Simulation summary

| compound | space group | case | functional | remark | result |
|---|---|---|---|---|---|
| clean Si(100)-p(2×2) with buckled dimers | - | F atom (bonded to Si of the surface; one of 2 alike) of reacted XeF2 (split into Xe (with no bond to the surface) and 2 × F (on Si)), coverage 0.85 per nm² | HSE06 ΔSCF on r2SCAN+rVV10 geometries | its lab check passed, but had no case like this; other products may be lower | core-level F 1s binding energy (from the vacuum level of the adsorbate-free surface, calibrated to one measured line) 690.32 eV |
| Al3Sc | - | open step along [11-2] on the (111) surface, L12 structure, unreconstructed, one layer high, from the vicinal (243) surface with terraces 8.6 Å wide, second lowest-energy edge termination in PBEsol at midway chemical potentials, whose least coordinated atom is Al with 6 neighbours, with 0.33 fewer Sc atoms per period than the crystal and its terraces would have, for the Sc atom with 9 neighbours within 3.46 Å | PBEsol | - | outward displacement from the bulk site (normal to the vicinal surface) -0.04 Å; mean change in its bond lengths from the bulk -0.7 %; centre of its occupied d states (relative to the Fermi level) -1.38 eV |
| monoclinic zirconium oxide | P2₁/c, no. 14 | ruthenium at the zirconium position, net spin 2 μB at charge 0 and 1 μB at charge -1 | HISS | such values missed their lab check | vertical emission energy if radiative (electron capture at charge 0) 2.03 eV; vertical photoionization energy (electron release from charge -1) 3.92 eV |
| Ge(100)-(2×1), with one OH and one H on each dimer, and every OH on the same side of the row | - | band of the O-H stretch of weakly hydrogen-bonded OH bonded to Ge (2 modes per cell) at the reacting site after the step O-H* + SiMe3(NMe2) → O-SiMe3* + HNMe2, 1.3 nm² cell | PBEsol | the product may have lower forms | mean length of the stretching bonds 0.987 Å |
| magnesia | Fm3̄m, no. 225 | nitrogen at the oxygen position, charge +1, spin 1, about D3d symmetry, nucleus: O with 6 Mg at 2.10 to 2.15 Å, 2.92 Å from the atom with the most spin, mean of 6 alike | r2SCAN on HSE06 geometries | in a test radical the isotropic part was over 25% off the all-electron value | isotropic ¹⁷O hyperfine coupling a -5.42 MHz; axial ¹⁷O hyperfine coupling b (A∥ = a + 2b) -5.54 MHz |
| a free-standing (001) film of 6 cation layers cut from tetragonal (P42/nmc) HfO2 | - | indexed on a 3.6 × 3.6 × 5.2 Å cell, in-plane lattice relaxed, with areas as cut, bare | HSE06 on r2SCAN+rVV10 geometries | not checked against measurements; the film left that phase as it relaxed, and what it became depends on the search; the k-mesh can miss a band edge | ionisation energy (mean of both faces) 9.26 eV; electron affinity (mean of both faces) 3.41 eV; calculated band gap (counting any surface states) 5.85 eV |
| gaseous HfEtCl3⁻ | - | doublet, anion of: trichloro(ethyl)hafnium | ωB97X-D3(BJ) | - | Hf-C distance (center to ligand) 2.254 Å; Hf-Cl distance (center to ligand) 2.435 Å; smallest C-Hf-Cl angle 93 degrees; largest C-Hf-Cl angle 134 degrees; smallest Cl-Hf-Cl angle 100 degrees; largest Cl-Hf-Cl angle 147 degrees |
| O₃ on an initially clean (110) surface of In₀.₅Ga₀.₅As | - | coverage 0.69 per nm², reacted: split into O2 (on As and Ga) and O (on As and Ga), 1 O-O bond opened | HSE06-D3//r2SCAN+rVV10 | the same calculation in r2SCAN+rVV10 missed its lab check; the alloy is an ordered stand-in; other products may be lower | reactive adsorption energy from the gas (negative if exothermic) -4.58 eV |
| interstitial oxygen just below the Al/Ir-terminated (110) surface of IrAl | - | the most weakly bound atom of an adsorbed layer of 5.9 O atoms/nm² (3 per cell), with the others left on the surface, most stable site up to 2.15 Å deep | BEEF-vdW on rescaled rev-vdW-DF2 geometries | the same calculation in rev-vdW-DF2 missed its lab check on pure metals; metastable, as a structure with another adatom moved lies lower | energy relative to O on the surface 2.64 eV |
| β-silicon nitride | - | nitrogen monovacancy, on the N site with 3 Si neighbours at a mean 1.74 Å, net spin 1 μB at charge 0 and 0 μB at charge -1, in a metastable form at charge 0 | DD-r2SCAN | such barriers missed their lab check, and real ones can be far lower | Marcus capture barrier (electron capture at charge 0) 1.12 eV; classical capture barrier from the configuration-coordinate curves (hole capture at charge -1) 2.13 eV; Marcus capture barrier (hole capture at charge -1) 1.55 eV |
| W in place of Hf at the 180° domain wall on (010) in polar orthorhombic (Pca21) Hf0.5Zr0.5O2 | - | with the tetragonal pattern kept and the polar layers in register, cations ordered in planes that alternate along c, charge +2, defect at (0, 0, 0) of the non-polar parent's cell, one defect per 53 Å² of wall, wall moving with oxygen staying in its cation tetrahedron | HSE06 on r2SCAN+rVV10 geometries | not checked against measurements | barrier for the same area of wall without the defect 0.145 eV |
| vacuum-separated ZrO₂ (001) slab containing 6 cation planes and constructed from the non-centrosymmetric orthorhombic structure (space group Pca2_1) | - | polar axis c, 1×2 cell, with 2 × (OH⁻ added on the positive face and H⁺ added on the negative face), doped with 1 Si for Zr per 53 Å² cell, dopants in the outermost cation layer at the polarization's positive face | r2SCAN+rVV10 | not checked against measurements | solution energy (taking up α-cristobalite and giving off monoclinic ZrO2) 0.035 eV per Si |
| the reaction NH2* + O* → NH* + OH* on Al/Ni-terminated NiAl(110) | - | - | harmonic transition-state theory on optB88-vdW//rev-vdW-DF2 | the same calculation in rev-vdW-DF2 missed its lab check on barriers | log10 of the backward rate constant in s⁻¹ (300 °C, per site at unit coverages) 5.6 |
| the gas-phase ligand exchange Si(CH3)3(N(CH3)2) + Zn(C2H5)2 → Si(CH2CH3)(CH3)2(N(CH3)2) + Zn(C2H5)(CH3) | - | - | ωB97X-D3(BJ) | - | Si-C distance (reacting bond in the first reactant) 1.87 Å; Si-C Mayer bond order (reacting bond in the first reactant) 1.13; Hirshfeld charge on the Si in the first reactant 0.41 e; Zn-C distance (reacting bond in the second reactant) 1.96 Å; Zn-C Mayer bond order (reacting bond in the second reactant) 0.97; Hirshfeld charge on the Zn in the second reactant 0.48 e |
| zinc-blende Ge₀.₅Si₀.₅ | - | niobium at the silicon position, ordered model, charge -1, 2 unpaired electrons | PBEsol | from a small supercell, whose images affect the defect strongly | on-site force constant of Nb (in any direction) 13.5 eV/Å² |
| clean W(110) | - | Mo(CO)6 adsorbed on a full inhibitor layer of isopropanol (bound by iPrOH → C3H7O* + ½ H2; 4.0 per nm²), less one molecule per cell,, 1.48 nm² cell | r2SCAN+rVV10 | not checked against measurements; it binds more strongly between the inhibitors | molecular adsorption energy (negative if bound) -0.45 eV |
| a-SiO₂ with CH₃ bonded to surface Si at 4.1 groups/nm² | - | C atom (in a molecule with no bond to the surface; bonded to H and 2 C) of intact adsorbed hexafluoroacetylacetone (enol), coverage 0.69 per nm² | PBEsol ΔSCF on r2SCAN+rVV10 geometries | not checked against measurements; one small patch, and a learned potential made the glass; at best metastable, as a reacted form is lower | core-level C 1s binding-energy shift (relative to C bonded to H and 2 C in gaseous Hhfac) -1.35 eV |
| asymmetric 35.4° grain boundary (1 -4 1)/(-11 -4 5) (Σ27) in CsCl-type RhAl | - | - | LAK + Landauer transport | the same calculation in r2SCAN missed its lab check on pure metals' clean boundaries | specific resistance 3.58 fΩ m²; mean electron reflection probability (incident from the (1 -4 1) grain) 61.3 %; mean electron reflection probability (incident from the (-11 -4 5) grain) 59.2 %; Landauer conductance per area 0.1684 ×10¹⁵ S/m² |
| amorphous oxide with a metal composition of In:Ga:Zn = 4:2:3 | - | In atom (bonded to 5 O; to 4 O without the defect; 2.92 Å from the defect) at interstitial H (charge -1; as a hydroxyl; nearest metals Zn at 2.5 Å, Zn at 2.5 Å, In at 2.6 Å, In at 2.9 Å and In at 3.0 Å) | r2SCAN | not checked against measurements; a learned potential made the glass; it may ionize in a larger cell; metals trap two of the electrons, and in HSE06 such forms are almost never as stable as charge +1; without the cell's charged background, about 0.2 eV higher per unit of positive charge; with the core hole its sign may differ | initial-state In 1s binding-energy shift (relative to its element's mean in the defect-free film) -0.52 eV; initial-state In 1s binding-energy shift (relative to the same atom without the defect) -0.55 eV |
| AlN(101̄0)-supported In_3 cluster (bare support) | - | lowest form found, unreacted with the surface | PBEsol | the same calculation in r2SCAN+rVV10 missed its lab check | binding energy per atom against isolated adatoms (positive if bound) 0.38 eV; energy to detach one atom as an isolated adatom 0.68 eV; binding energy per atom against free atoms (positive if bound) 2.43 eV |
| gaseous Sn(CH2SiMe3)Cl3 | - | name: trichloro(trimethylsilylmethyl)tin | r2SCAN-D4//ωB97X-D3(BJ) | not checked against measurements; the ion is at best metastable | adiabatic ionization energy 9.26 eV |
| Cu | Fm-3m | cleavage through a sheet of Sb on Cu sites in the (100) plane, 3.92 Sb per nm² or 1 per 4 primitive cells of the plane, neutral cell, cut between atomic planes 1.79 Å apart | r2SCAN | this method missed its lab check | change in the relaxed work of separation per Sb atom (its segregation energy from the crystal to the new surface, negative if it embrittles) -1.96 eV; relative change in the relaxed work of separation (from the pure crystal's) -35.3 % |
| the gas-phase dissociative ionization e⁻ + ZrCl(NMe2) → Zr(NMe2)⁺ (rearranged) + Cl + 2 e⁻ | - | - | PBE0-D3(BJ)//ωB97X-D3(BJ) | not checked against measurements; a ground state's spin is unsure | thermochemical threshold energy at 0 K 10.91 eV |
| gas-phase reaction RhCl(CO)2 → RhCl(CO) + CO | - | - | a collision-limit estimate on r2SCAN-D4//PBE0-D3(BJ) with Lindemann falloff | not checked against measurements; spin-orbit coupling is treated only roughly; the products need a change of spin | log10 of an upper bound on the rate constant in s⁻¹ (300 °C, in 100 Pa of N2) -4.7 |